{"formula": "Ca₆PdSi₂", "sg": "#189", "xc": "r²SCAN", "4d orbital population per Pd atom (occupied states)": 9.7, "occupied Pd 4d band center relative to the Fermi level [eV]": -2.92, "3p orbital population per Si atom (occupied states)": 4.3, "occupied Si 3p band center relative to the Fermi level [eV]": -1.25}
{"formula": "Rb₂Bi₂PaS₆", "sg": "#12", "xc": "r²SCAN+rVV10", "Rb-site Vzz [×10²¹ V/m²]": -4.83, "Rb-site field-gradient asymmetry parameter": 0.24, "Rb quadrupolar coupling magnitude [MHz]": 15.6, "highest-frequency Rb NQR line [MHz]": 7.87, "Bi-site Vzz [×10²¹ V/m²]": -4.09, "Bi-site field-gradient asymmetry parameter": 0.99}
{"formula": "CaAg4Sb2", "sg": "R-3m", "xc": "r²SCAN", "average Bader volume per Ca atom [Å3]": 15.0, "average Bader volume per Ag atom [Å3]": 19.6, "average Bader volume per Sb atom [Å3]": 31.6}
{"formula": "Ba4Cr2NbS9", "sg": "P321", "xc": "r²SCAN", "E_hull [meV/atom]": 0.0, "cohesive energy Ec [eV per atom]": 4.83, "crystal density [g/cc]": 4.43}
{"formula": "BaV₂SiO₈", "sg": "#12", "xc": "r²SCAN", "energy separation ΔE to the next valence band [eV]": 0.29}
{"formula": "Sr₂CaAlO₄F", "sg": "#69", "xc": "r²SCAN", "Ca-site Vzz [×10²¹ V/m²]": 2.41, "Ca-site field-gradient asymmetry parameter": 0.15, "Ca quadrupolar coupling magnitude [MHz]": 2.38, "highest-frequency Ca NQR line [MHz]": 0.509, "Al-site Vzz [×10²¹ V/m²]": -1.67, "Al-site field-gradient asymmetry parameter": 0.28}
{"formula": "Zr₂GaP", "sg": "#11", "xc": "r²SCAN", "mean imaginary dielectric constant ε₂ due to interband transitions at wavelengths of 800 to 2500 nm": 36}
{"formula": "Zr4CoNiSb2", "sg": "Pm", "xc": "r²SCAN", "E_form [eV per atom]": -0.62}
{"formula": "Sc₂Pd₄Au₃", "sg": "#12", "xc": "r²SCAN", "E_form [eV per atom]": -0.73}
{"formula": "1T-Sc₂CCl₂", "xc": "r²SCAN+rVV10 shifted to the HSE06 gap", "calculated absorption onset energy minus bandgap [eV]": 0.38, "direct absorption onset at α = 10 μm⁻¹ [eV]": 2.05, "ideal solar cell efficiency for a 0.5 μm thick absorber with direct absorption only [%]": 17.5}
{"formula": "CuZnO(AsO₄)", "sg": "#58", "xc": "r²SCAN", "closest As–O contact distance [Å]": 1.66, "closest Cu–O contact distance [Å]": 1.81, "closest Zn–O contact distance [Å]": 1.93}
{"formula": "Li3Cu3MnO8", "sg": "R-3m", "xc": "r²SCAN", "energy offset ΔE to the next same-spin valence band [eV]": 0.01}